Calculations on zirconium impurity at the CSL Σ3 (112)[11̄0] symmetric tilt boundary in face-centred cubic rhodium (one solute atom per 0.71 nm²) with r2SCAN (remark: not checked against measurements) yield a free-surface segregation energy from a substitutional site in bulk Rh (negative if bound) (solute left where the cleavage finds it) of -0.39 eV.